Calculations on a surface Ru atom (bonded to 6 Al and 4 Ru, and to Cl of the adsorbate; 0.1 Å above the adsorbate-free surface's top heavy atom; one of 2 alike) beside reacted SiH3Cl (split into SiH (on Ru), 2 × H (on Ru) and Cl (on Al and Ru)) on pristine RuAl(110) (surface concentration Γ = 1.00 nm⁻²) with r2SCAN on r2SCAN+rVV10 geometries (remark: other products may be lower) yield a Bader effective charge of ruthenium in the ground state of -1.55 e and a Bader charge on core-ionised Ru, counting the hole's positive charge of -1.42 e.

Calculations on a surface Ru atom (bonded to 9 Ru, and to 2 C and Mg of the adsorbate; 0.1 Å above the adsorbate-free surface's top heavy atom; one of 2 alike) beside intact adsorbed MgCp2 on pristine Ru(0001) (surface concentration Γ = 0.99 nm⁻²) with r2SCAN on r2SCAN+rVV10 geometries (remark: partly dissociated, with a bond stretched by over 18%) yield a Bader effective charge of ruthenium in the ground state of 0.02 e and a Bader charge on core-ionised Ru, counting the hole's positive charge of -0.25 e.